Computed values

DFT-LDA predicts that CrMn$_2$Cl$_6$ (space group C2/m) (remark: doubtful: it includes the strain energy of another functional's geometry) has an enthalpy of formation of -1.12 eV atom⁻¹.

DFT-LDA gives AgHg$_2$InSe$_4$ (space group Ama2) (remark: doubtful: it includes the strain energy of another functional's geometry) an enthalpy of formation of -0.26 eV atom⁻¹.

SCAN gives Ag2InAlSSe3 (space group P1) (remark: doubtful: it includes the strain energy of another functional's geometry) an enthalpy of formation of -0.63 eV atom⁻¹.

r²SCAN predicts that Pb2SeTe (space group P-3m1) has an enthalpy of formation of -0.45 eV atom⁻¹.

HSE gives Ca2MgRu2 (space group Immm) an enthalpy of formation of 0.01 eV atom⁻¹.

HSE predicts that Ta$_4$V$_3$CrFe$_4$ (space group P2/m) has an enthalpy of formation of 0.33 eV atom⁻¹.

SCAN+rVV10 predicts that YTiPt$_2$ (space group P4/mmm) has an enthalpy of formation of -1.24 eV atom⁻¹.

GGA-PBEsol predicts that In2AlSe4 (space group I-4) has an enthalpy of formation of -0.52 eV atom⁻¹.

DFT-LDA predicts that Ti2Sn3S6Se4 (space group P3m1) (remark: doubtful: it includes the strain energy of another functional's geometry) has an enthalpy of formation of -0.76 eV atom⁻¹.

r²SCAN gives GeSi$_{12}$C (space group R3m) an enthalpy of formation of 0.15 eV atom⁻¹.

TPSS predicts that Ti$_3$FeRh$_2$ (space group P4/mmm) (remark: doubtful: it includes the strain energy of another functional's geometry) has an enthalpy of formation of -0.63 eV atom⁻¹.

GGA-PBEsol gives AuSnBi (space group P$\bar{4}$3m) an enthalpy of formation of -0.09 eV atom⁻¹.

TM gives In$_3$B$_2$PAs$_4$ (space group Imm2) (remark: doubtful: it includes the strain energy of another functional's geometry) an enthalpy of formation of 0.18 eV atom⁻¹.

GGA-PBEsol predicts that L12 Cu$_3$Ag (space group Pm$\bar{3}$m) has an enthalpy of formation of 0.07 eV atom⁻¹.

SOGGA gives Cu2Fe2TeO6 (space group C2/m) (remark: doubtful: it includes the strain energy of another functional's geometry) an enthalpy of formation of -0.75 eV atom⁻¹.

WC gives Hf3TiBi2As2 (space group P-6m2) (remark: doubtful: it includes the strain energy of another functional's geometry) an enthalpy of formation of -0.65 eV atom⁻¹.

GGA-PBEsol predicts that Ba2IrZnO6 (space group Fm-3m) has an enthalpy of formation of -1.87 eV atom⁻¹.

vdW-DF-cx predicts that Al$_8$PAs$_3$Sb$_4$ (space group C2) (remark: doubtful: it includes the strain energy of another functional's geometry) has an enthalpy of formation of -0.30 eV atom⁻¹.

HSE06+D3(BJ) predicts that VTaCTe$_2$ (space group P3m1) has an enthalpy of formation of -0.54 eV atom⁻¹.

MACE-MPA-0 (machine-learned potential) gives Co$_7$Pt (space group P$\bar{6}$m2) an enthalpy of formation of -0.03 eV atom⁻¹.

GGA-PBEsol gives KNiCl$_3$ (potassium nickel trichloride) (space group Pm$\bar{3}$m) (remark: not the ground state; doubtful) an enthalpy of formation of -1.17 eV atom⁻¹.

HSE gives MgCu5 (space group P-62m) (remark: doubtful: it includes the strain energy of another functional's geometry) an enthalpy of formation of -0.03 eV atom⁻¹.

r²SCAN gives Ca2Hf2Ni11Pd (space group I4/mmm) an enthalpy of formation of -0.16 eV atom⁻¹.

GGA-PBEsol gives Ta2Ti3Si4 (space group P21/c) an enthalpy of formation of -0.80 eV atom⁻¹.

GGA-PBEsol predicts that Ti$_2$Cu$_7$ (space group C2/m) has an enthalpy of formation of -0.06 eV atom⁻¹.

LAK predicts that stishovite (silica) (space group P4$_2$/mnm) (remark: doubtful: it includes the strain energy of another functional's geometry) has an enthalpy of formation of -2.85 eV atom⁻¹. Measurements on it find a formation enthalpy of -874.4 kJ/mol (stishovite, 298 K).

r²SCAN gives Ta$_2$Zn$_3$Al$_3$ (space group Pmmm) an enthalpy of formation of -0.21 eV atom⁻¹.

SCAN gives MgZrTe$_2$ (space group P6$_3$/mmc) an enthalpy of formation of -0.89 eV atom⁻¹.

GAM gives RuNi$_3$Cu$_2$ (space group P3m1) (remark: doubtful: it includes the strain energy of another functional's geometry) an enthalpy of formation of 0.14 eV atom⁻¹.

GGA-PBEsol gives FeNiPt$_2$ (space group P$\bar{1}$) an enthalpy of formation of -0.15 eV atom⁻¹.

HSE predicts that La$_2$Ag$_2$Cu (space group C2/m) has an enthalpy of formation of -0.24 eV atom⁻¹.

optB86b-vdW gives Pd$_2$Cd (space group C2/m) (remark: doubtful: it includes the strain energy of another functional's geometry) an enthalpy of formation of -0.31 eV atom⁻¹.